DFT results

As1 Co1 Sc2 in Amm2 / r2SCAN meta-GGA / calculated energy band gap 0.00 eV
CO2 in P42/mnm, at 1.5 GPa / HSE06+D3 / calculated energy band gap 8.40 eV
NbMoAs4 in P2/m, +1.5% shear strain between [010] and [001] / HSE06 hybrid DFT / calculated energy band gap 0.00 eV
Ag1 Cu1 Ge1 Hg1 Te4 in C2, atomic ordering with C2 symmetry / N12 / calculated energy band gap 0.00 eV
Hf2PtNiSi4 in Pm, -0.75% biaxial strain in the (001) plane / r2SCAN meta-GGA / calculated energy band gap 0.00 eV
Au1 Bi1 Pd5 in P4/mmm / MS-PBEl / calculated energy band gap 0.00 eV
HfZrV6Ge4 in Amm2, +2.4% biaxial strain in the (001) plane / HSE06 hybrid DFT / calculated energy band gap 0.00 eV
Zr8V in I4/mmm / HSE06 hybrid DFT (remark: not the ground state; doubtful) / calculated energy band gap 0.00 eV
inverse perovskite Ti3InN, [001] axis strained uniaxially by -0.8% / HSE06 hybrid DFT / calculated energy band gap 0.00 eV
Ru4 Ti3 Zr1 in C2/m / HSEsol / calculated energy band gap 0.00 eV
Ga2 O6 Sn1 Zn1 in R3, uniaxial strain ∥ [11-20]: +3%, transverse dimensions constant / HSE06 hybrid DFT / calculated energy band gap 3.46 eV
Au2 Ga1 Mg1 in Fm-3m, using the MgAu2Al cell parameters / HSE06 hybrid DFT / calculated energy band gap 0.00 eV